Simulation summary

Within r²SCAN, Zr3Fe4As4 in Pm is found to have an average net Bader charge per Zr atom of 1.50 e, an average net Bader charge per Fe atom of 0.15 e and an average net Bader charge per As atom of -1.27 e.